bixbyite In2O3 (space group Ia-3), vacancy of In next to a vacancy of O, charge 0, spin 1/2, on the In site with 6 O at a mean 2.19 Å, about C1 symmetry, nucleus: In with 6 O at 2.13 to 2.25 Å, 2.25 Å from the atom with the most spin by DD-PBE0 on HSE06 geometries (remark: this charge is never the stable one; the sign means little, as η is near 1) => indium-115 quadrupole coupling constant eQV_zz/h 174 MHz